{"formula": "ScSi", "sg": "Pnma", "xc": "r2SCAN meta-GGA", "shear modulus [GPa]": 80, "Young's modulus [GPa]": 192}
{"formula": "TaMo7Ge8Si8", "sg": "P4mm", "xc": "r2SCAN meta-GGA", "shear modulus [GPa]": 138, "Young's modulus [GPa]": 331}
{"formula": "Cs₂Sc₄O₇", "sg": "P2₁/c", "xc": "r2SCAN meta-GGA", "shear modulus [GPa]": 33, "Young's modulus [GPa]": 88}
{"formula": "ErNiSi", "sg": "Pnma", "xc": "r2SCAN meta-GGA", "shear modulus [GPa]": 71, "Young's modulus [GPa]": 178}
{"formula": "Ag₂As₂O₇", "sg": "Fd3̄m", "xc": "r2SCAN meta-GGA", "shear modulus [GPa]": 84, "Young's modulus [GPa]": 222}
{"formula": "Zr3TaN4", "sg": "Pm-3m", "xc": "DFT (PBEsol)", "shear modulus [GPa]": 160, "Young's modulus [GPa]": 406}
{"formula": "HfTiO₄", "sg": "P1̄", "xc": "r2SCAN meta-GGA", "shear modulus [GPa]": 75, "Young's modulus [GPa]": 198}
{"formula": "KLa₃B₂₄", "sg": "Im3̄m", "xc": "r2SCAN meta-GGA", "shear modulus [GPa]": 133, "Young's modulus [GPa]": 316}
{"formula": "Rb₃Ba₁₀Cu₂Nb₁₅O₅₀", "sg": "P2/m", "xc": "r2SCAN meta-GGA", "shear modulus [GPa]": 53, "Young's modulus [GPa]": 136}
{"formula": "Mg₄Fe₇V(SO₄)₈F₈", "sg": "P1̄", "xc": "r²SCAN+U", "shear modulus [GPa]": 38, "Young's modulus [GPa]": 97}
{"formula": "Te20O41", "sg": "P1", "xc": "r2SCAN meta-GGA", "shear modulus [GPa]": 25, "Young's modulus [GPa]": 57}
{"formula": "Ca₈Cr₇VO₃₂", "sg": "I222", "xc": "r²SCAN+U", "shear modulus [GPa]": 29, "Young's modulus [GPa]": 78}